Computed values

Ba2AlTe4 [P21/m], I substituting for Te (site 1 of 3), 1 in 16 by MACE-MPA-0 (machine-learned potential) → substitution energy -0.8 eV